First-principles data

According to optB88-vdW//r2SCAN+rVV10, the reaction O-H* + Ru(EtCp)(dmpd) → O-Ru(dmpd)* + EtCpH (Ru(EtCp)(dmpd) = (2,4-dimethylpentadienyl)(ethylcyclopentadienyl)ruthenium) on methylated amorphous SiO₂ with 2.8 × 10¹⁴ Si-CH₃/cm² and 1.4 × 10¹⁴ OH/cm² (SiOCH model) (cell footprint 1.45 nm²) (remark: r2SCAN+rVV10 missed its lab check on barriers; one patch of a glass that a learned potential made; the slab may have a lower form) has an activation barrier (from the adsorbed state) of 1.64 eV and a transition-state energy (relative to the separated reactants) of 0.45 eV.

At the r2SCAN with a full core hole level, an O atom (neighbours Ga at 1.83 Å (which has 4 O), Zn at 1.92 Å (4 O), In at 2.17 Å (5 O), In at 2.63 Å (6 O); 2.9 Å from the defect) at an O vacancy (charge +2; the missing O was bonded to 2 In and 1 Ga; nearest metals In at 2.3 Å, Ga at 2.4 Å, In at 2.4 Å, In at 2.7 Å and Ga at 3.5 Å) in amorphous In-Ga-Zn oxide (In:Ga:Zn = 2:1:1) (1 eV broadening, energy scale calibrated to ZnO's measured peak) (remark: such values missed their lab check; a learned potential made the glass; includes a lasting rearrangement of the glass) shows an onset of the O K-edge absorption (where the cross-section reaches 0.25 Mb) of 532.00 eV, a centroid of the O K-edge absorption (over 528 to 548 eV) of 538.53 eV, a peak energy of the O K-edge absorption (1st of 3 peaks) of 533.6 eV, a peak energy of the O K-edge absorption (2nd of 3 peaks) of 535.9 eV and a peak energy of the O K-edge absorption (3rd of 3 peaks) of 537.9 eV.

At the r2SCAN with semicore states level, an O atom (bonded to 1 In, 2 Ga and 1 Zn at 1.90 to 2.28 Å) in low-density amorphous InGaZnO₄ (5.24 g/cm³) (melt-quench model no. 2, without defects) (remark: such values missed their lab check; a learned potential made the glass) shows a quadrupole coupling C_Q of ¹⁷O of 4.67 MHz.

According to rev-vdW-DF2, CH₂CHC* on Ru(101̄1) has a net Bader charge on the adsorbate of -0.73 e, a work function change on adsorption (one adsorbate per 0.93 nm²) of -0.51 eV and a highest harmonic wavenumber of the adsorbate of 3022 cm-1.

According to r2SCAN on r2SCAN+rVV10 geometries, a vacuum-separated HfO₂ (010) slab containing 6 cation planes and constructed from the antipolar orthorhombic structure (space group Pbca) (planes indexed in a 10.0 × 5.2 × 5.0 Å lattice, strained by +3% along both in-plane axes, bare surfaces) (remark: not checked against measurements) has a surface energy (mean of both faces, relative to the equally strained crystal) of 1.58 J/m², an energy relative to the bulk monoclinic (P21/c) phase without strain of 550.0 meV per cation, an energy of the equally strained crystal that it was cut from relative to the bulk monoclinic (P21/c) phase without strain of 111.1 meV per cation and a magnitude of the difference between its faces' vacuum levels of 0.00 eV.

According to r2SCAN+rVV10//rev-vdW-DF2, BH₂Cl(a) → BHCl(a) + H(a) on the Mo(110) facet (remark: the same calculation in rev-vdW-DF2 missed its lab check) has an activation barrier from the adsorbed reactant of 0.50 eV and an energy of the transition state relative to the gas-phase reactant of -2.47 eV.